Simulation summary

compound & space group & case & method & result \\
\hline
monoclinic SnTi$_{2}$O$_{6}$ & C2, monoclinic & neutral interstitial lithium ($\mathrm{Li_{i}}$), 36 atoms per supercell & PW91+U & total spin moment m$_{s}$ of the cell 0.998 μB; highest spin magnetic moment among all atomic sites 0.296 μB \\
tetragonal Ba$_{3}$Ge$_{2}$ & P4$_{3}$2$_{1}$2, tetragonal & - & GGA-PBEsol & cell length a 6.247 Å; cell parameter along the c axis 17.03 Å; mass density 5.569 g/cm^3; average nearest-neighbor distance 3.058 Å; closest atom–atom distance 2.595 Å \\
rhombohedral Pb$_{2}$SSe & R$\bar{3}$m, rhombohedral & (11$\bar{2}$0)-oriented surface, 8.6 Å thin film & GGA-PBE & ionization potential 4.7 eV \\
Hf3ZrS12 & - & sheet & PET-OMAD-S+D3(BJ) (machine-learned potential) & alloy formation energy referenced to the corresponding ZrS$_{3}$ and HfS$_{3}$ sheets 0.068 meV/atom \\